Simulation summary

Al8PNAs2Bi2Sb2 (Pm) / GGA-PBEsol (remark: doubtful: the cell and its end members may not have kept one structure) / mixing enthalpy with respect to Pm Al4PAsBiSb and Pm Al4NAsBiSb: 59.08 meV atom⁻¹